Computed values

r²SCAN gives Ti4Nb3Al9 (P4/mmm) a density of states at the Fermi level of 0.60 per eV per atom.
r²SCAN+rVV10 gives Y4GeTe3 (Cmmm) a density of states at the Fermi level of 0.37 per eV per atom.